compound & system & method & remark & result \\
\hline
amorphous SiOCN network in which 11% of the atoms are hydrogen (simulation cell Si40O40N18C10H14) & one N2 molecule, deepest energy well in a single cell, centered 2.97 Å from the closest atom of the undisturbed matrix, with a closest contact of 2.47 Å between N and H & PBE0-D3(BJ) on r2SCAN+rVV10 geometries & not checked against measurements; the glass is a bond-switching model; for the intact gas, which may also react with the glass & ΔE_sol (free gas → dissolved state, negative if exothermic) -0.32 eV \\
free-standing rutile (P42/mnm) GeO2(110) slab with 4 cation layers & 2×1 cell, with 2 × (O replaced by 2 F) on each face per 36 Å² cell & r2SCAN+rVV10 & not checked against measurements & mean QTAIM charge of the cations in cation plane 1 from the surface (top and bottom averaged) 2.62 e; mean QTAIM charge of the cations in cation plane 2 from the surface (top and bottom averaged) 2.59 e \\
amorphous SiO2 with 4.1 OH per nm² & reaction O-H* + Hf(NMe2)4 → O-Hf(NMe2)3* + HNMe2 (Hf(NMe2)4 = tetrakis(dimethylamido)hafnium) at a full inhibitor layer of methanesulfonic acid (bound by MeSO3H + OH* → CH3SO3* + H2O; 3.4 per nm²), less one molecule per cell,, 1.45 nm² cell & r2SCAN+rVV10 & not checked against measurements; an unconfirmed saddle; one patch of a glass that a learned potential made; the slab has a lower form & E_TS relative to the separated reactants -0.83 eV; transition-state energy relative to the adsorbed state 0.01 eV \\
thiophene adsorbed on bare NiSi(010), in the setting Pnma, whose b is the shortest axis & intact molecule, surface coverage 0.89 nm^-2 & r2SCAN+rVV10 & not checked against measurements; the thin slab distorts; the surface is metastable, as it has a lower form & adsorption energy E_ads (negative = exothermic) -2.31 eV \\